monoclinic HfO2 [P21/c, monoclinic], defect pair of a Ta dopant on a Hf site and a N interstitial, charge 0, on the O site with 3 Hf at 2.04 to 2.14 Å, atom: N with 1 O at 1.49 Å, 1 Ta at 2.04 Å and 2 Hf at 2.16 to 2.22 Å, part of the defect | r²SCAN ΔSCF (remark: such values missed their lab check) | N 1s BE shift referenced to the nitrogen-on-oxygen defect with charge -1: 2.73 eV | initial-state component of the N 1s XPS chemical shift, referenced to nitrogen substituting for oxygen in the -1 charge state: 2.49 eV | final-state screening term in ΔEB(N 1s) relative to N_O(q = -1): 0.24 eV
Si3N4 on the polar planes of GaN, N atom (bonded to 2 Si at 1.73 to 1.77 Å and 1 Ga at 1.92 Å; 2.5 Å from the defect's centre; 1.2 Å into the amorphous Si3N4 from the interface at the Ga face (0001) of GaN) at an N vacancy (charge -1; 3.4 Å into the amorphous Si3N4 from the interface at the Ga face (0001) of GaN) in a stack | r²SCAN ΔSCF on HSE06 geometries (remark: atoms' shifts narrowly missed their lab check; one small model of the interface) | defect-induced shift in the N 1s binding energy of the same atom: -0.36 eV
bare GaN(10-10) surface, N atom (in H7NSi3; bonded to 3 Si) of reacted trisilylamine (split into H7NSi3 (on N) and 2 × H (on Ga)), surface concentration Γ = 1.01 nm⁻² | PBEsol ΔSCF on r²SCAN+rVV10 geometries (remark: not checked against measurements; other products may be lower) | N 1s binding energy shift relative to N bonded to 3 Si in gas-phase SiH3(NSi2H6): -0.70 eV